First-principles data

PBE+U predicts that Cu3Li2NaCl6 (space group P31m) has an energy of mixing from LiCuCl2 and NaCuCl2 in the P3m1 structure of -6.547 meV/atom.